{"compound": "Sn2Ru4Ba", "space_group": "I4/mcm", "system": "element: Sn", "method": "PET-MAD, harmonic, on a structure that the potential relaxed and DFT didn't", "1D u_rms (Sn, 298 K, ML potential) [Å]": 0.090}